Simulation summary

Crystal & Case & Method & Remark & Result \\
\hline
hydroxylated bixbyite Y2O3(111), with 3.1 bridging OH per nm², after adsorbing 1.0 HCl per nm² & 1.94 nm² cell & r²SCAN+rVV10 & a rebuilt layer, which a real surface needn't reach & average Bader charge on added H atoms coordinated to 1 O 0.56 e; mean H-O bond length for added H bonded to 1 O 0.962 angstrom \\
initially bare amorphous Al2O3 surface at an adsorbed HBr coverage of 0.9 nm⁻² & A = 1.11 nm² per surface cell & r²SCAN+rVV10 & a rebuilt layer, which a real surface needn't reach; one patch of a glass that a learned potential made & average Bader charge on added Br atoms coordinated to 1 Al -0.82 e; mean Br-Al bond length for added Br bonded to 1 Al 2.260 angstrom \\
initially bare diamond(100), with symmetric dimers (2×1), after adsorbing 1.0 HCl per nm² & 1.01 nm² cell & r²SCAN+rVV10 & r2SCAN+rVV10's magnetism here may be an artefact & average Bader charge on added H atoms coordinated to 1 C 0.05 e; mean H-C bond length for added H bonded to 1 C 1.089 angstrom \\
(010) surface of α-MoO3 with 3.1 HCl per nm² adsorbed on the clean surface & A = 1.29 nm² per surface cell & r²SCAN+rVV10 & a rebuilt layer, which a real surface needn't reach; the slab may be too thin & average Bader charge on added H atoms coordinated to 1 O 0.64 e; mean H-O bond length for added H bonded to 1 O 0.991 angstrom \\
initially clean Pd(111) after adsorption of 1.3 Br atoms per nm² & A = 0.79 nm² per surface cell & r²SCAN+rVV10 & its electronic state is in doubt; r2SCAN+rVV10's magnetism here may be an artefact & average Bader partial charge on added Br in an fcc hollow with 3-fold Pd coordination -0.28 e; mean bond length d_Br–Pd of an fcc-site Br adatom bonded to 3 Pd 2.551 angstrom \\
HF-adsorbed rutile GeO2(110) (surface density 1.9 HF nm⁻², no preadsorbed species) & A = 1.07 nm² per surface cell & r²SCAN+rVV10 & sensitive to the slab's thickness & average Bader charge on added F atoms coordinated to 1 Ge -0.74 e; mean F-Ge bond length for added F bonded to 1 Ge 1.764 angstrom \\
HF-adsorbed rutile SnO2(110) (surface density 7.0 HF nm⁻², no preadsorbed species) & A = 1.29 nm² per surface cell & r²SCAN+rVV10 & sensitive to the slab's thickness & average Bader charge on added H atoms coordinated to 1 O 0.67 e; mean H-O bond length for added H bonded to 1 O 0.991 angstrom \\
H-covered 4H-SiC(000-1) face (H:C = 1:1 in the top layer) after 3.1 H per nm² are replaced by Br & A = 0.98 nm² per surface cell & r²SCAN+rVV10 & on the hexagonally stacked one of this polytype's two terraces & average Bader charge on added Br atoms coordinated to 1 C -0.19 e; mean Br-C bond length for added Br bonded to 1 C 1.997 angstrom \\